orthorhombic RhAsTe [Pmn2_1, No. 31], species: As; r²SCAN+rVV10; reaction energy for release of solid As: 0.83 eV per As atom; first-stage gravimetric arsenic release capacity: 18.4 %